Simulation summary

At the r²SCAN+rVV10 level, the reaction H(g) + Cl* → HCl(g) (abstraction by a radical) at a surface Si atom on chlorine-covered silicon (111) surface (lateral cell area of 1.15 nm²) (remark: this method missed its lab check on barriers) shows an E_a from the adsorbed state of 0.23 eV, an energy of the transition state above the separated reactants of 0.17 eV, a reverse activation energy from the adsorbed products of 0.82 eV and an E_a,overall incl. desorption (largest energy increase from any state to a later one) of 0.25 eV.
According to HSE06-D3(BJ)//r²SCAN+rVV10 with a ωB97M-V cluster correction, the etch step (*N)2(*NH)Si(OH) + HF(g) → (*N)(*NH)SiF(OH) + *NH (HF breaking the Si-N back bond (to *N)) on β-phase Si3N4 (0001) surface functionalized with NH2 at 6.0 groups/nm² and NH at 6.0 groups/nm² (1.50 nm² slab model) (remark: r2SCAN+rVV10 missed its lab check on barriers; a higher saddle may lie on the way) has an E_a (from the adsorbed state) of 2.00 eV, a ΔE_TS vs. isolated reactants of 1.33 eV and a reverse barrier height of 1.17 eV.
At the HSE06-D3(BJ)//r²SCAN+rVV10 level, the ligand transfer F* + SiCl2(CH3)2 → Cl* + SiFCl(CH3)2, which hands Cl to a top Y atom (originally bonded to 3 O and 3 F) on fluorine-terminated bixbyite-type Y2O3(111) with a F surface density of 3.1 nm⁻² (A = 1.94 nm² per surface cell) (remark: r2SCAN+rVV10 missed its lab check on barriers) shows an E_a from the adsorbed state of 1.10 eV, a ΔE_TS (relative to the separated reactants) of 0.14 eV, a reverse activation energy from the adsorbed products of 1.63 eV and an E_a,overall (largest rise from any state to a later one, incl. desorption) of 1.10 eV.
According to HSE06-D3(BJ)//r²SCAN+rVV10, the reaction O-Mo(NtBu)2(NMe2)* + H → O-Mo(NtBu)2* + HNMe2 (ligand's removal by a hydrogen atom; following O-H* + Mo(NtBu)2(NMe2)2 → O-Mo(NtBu)2(NMe2)* + HNMe2; the grafted Mo is bonded to one O of the surface) on α-cristobalite SiO2(101) with single silanols (one OH per surface Si) at 4.9 per nm² (lateral cell area of 1.63 nm²) (remark: not checked against measurements; the surface has already gained unpaired spins) has an E_a from the adsorbed state of 0.25 eV.
According to RPBE//r²SCAN+rVV10, the etch step (*Ge)GeBr3 → *GeBr + GeBr2(g) (GeBr2 leaving; once the site has reacted with 2 Br2) on (2×1)-reconstructed Ge(100) surface with each dimer atom capped by a single Br (1.28 nm² slab model) (remark: r2SCAN+rVV10 missed its lab check on barriers; includes the strain of a crowded layer) has an activation energy of 0.17 eV.
At the r²SCAN+rVV10 level, the reaction O-H* + HfCl4 → O-HfCl3* + HCl (first ligand exchange) on amorphous Ta2O5 surface with 4.7 OH groups per square nanometer (lateral cell size 1.27 nm²) (remark: this method missed its lab check on barriers; one patch of a glass that a learned potential made) shows an activation energy E_a measured from the adsorbed state of 0.84 eV, a ΔE_TS (vs. separated reactants) of -1.42 eV and a reverse activation energy relative to the adsorbed products of 0.40 eV.
According to rev-vdW-DF2//r²SCAN+rVV10, the reaction CCTBA → C12H9Co2O6* + H* (by C-H scission; CCTBA = dicobalt hexacarbonyl tert-butylacetylene) on bare Ru(0001) slab (slab cell with a surface area of 1.01 nm²) (remark: r2SCAN+rVV10 missed its lab check on barriers; the adsorbed molecule has a nearly broken bond) has an activation barrier relative to the adsorbed state of 0.22 eV.
At the r²SCAN+rVV10 level, the reaction O-H* + HfCpCl3 → O-Hf(C5H5)Cl2* + HCl (HfCpCl3 = trichloro(cyclopentadienyl)hafnium) on Cu2O(100) with a bridging OH density of 5.6 nm⁻², as a model of the native oxide on Cu (slab cell with a surface area of 1.43 nm²) (remark: this method missed its lab check on barriers; includes a rearrangement of the surface) shows an activation barrier relative to the adsorbed state of 0.75 eV.